{"formula": "bare amorphous HfO₂ substrate", "case": "reaction MoO2Cl2 → MoO2Cl* + Cl* at a full inhibitor layer of aniline (bound by aniline → C6H6N* + H*; 1.7 per nm²), less one molecule per cell,, cell footprint 1.19 nm²", "xc": "r2SCAN+rVV10", "remark": "not checked against measurements; one patch of a glass that a learned potential made; the reference layer relaxed to a lower form", "reaction energy before product desorption, relative to the separated reactants [eV]": -2.93}